Calculated properties

We ran r²SCAN on an O atom (bonded to 1 In and 3 Zn; 3.01 Å from the defect) at an O vacancy holding two H (charge 0; as two H on metals; the missing O was bonded to 2 In, 1 Ga and 1 Zn; nearest metals In at 1.6 Å, Ga at 1.8 Å, Zn at 2.7 Å, In at 3.3 Å and Ga at 3.8 Å) in amorphous In-Ga-Zn oxide (In:Ga:Zn = 1:3:2) (remark: such values missed their lab check; a learned potential made the glass; the structure isn't a minimum in HSE06; includes a lasting rearrangement of the glass) and found that its C_Q (e²qQ/h) of ¹⁷O is -3.24 MHz and its η_Q is 0.20.
When an O atom (bonded to 4 In at 2.09 to 2.22 Å) in amorphous In-Ga-Zn oxide (In:Ga:Zn = 10:1:1) (defect-free, quenched sample 2) is calculated with HSE06 on r2SCAN geometries (remark: such values missed their lab check; a learned potential made the glass), the C_Q (e²qQ/h) of ¹⁷O is 1.83 MHz.
We ran HSE06 on r2SCAN geometries on an O atom (bonded to 2 In and 2 Zn; 2.65 Å from the defect) at an O vacancy holding one H (charge -1; as H on metal; the missing O was bonded to 1 In and 3 Zn; nearest metals Zn at 1.6 Å, Zn at 1.8 Å, In at 2.0 Å, Zn at 2.2 Å and Zn at 3.1 Å) in amorphous In-Ga-Zn-O (In:Ga:Zn = 5:1:6) (remark: such values missed their lab check; a learned potential made the glass; it may ionize in a larger cell; metals trap two of the electrons, and in HSE06 such forms are almost never as stable as charge +1) and found that its C_Q (e²qQ/h) of ¹⁷O is 2.09 MHz.
We ran HSE06 on r2SCAN geometries on an O atom (bonded to 3 Zn; 3.32 Å from the defect) at interstitial H (charge -1; as H on metal; nearest metals Zn at 1.7 Å, Zn at 1.7 Å, Zn at 2.6 Å, Zn at 2.6 Å and Zn at 2.7 Å) in amorphous In-Zn-O with In:Zn = 1:3 (remark: such values missed their lab check; a learned potential made the glass; usually not the lowest form at this charge; the sign means little, as η is near 1) and found that its C_Q (e²qQ/h) of ¹⁷O is 4.22 MHz.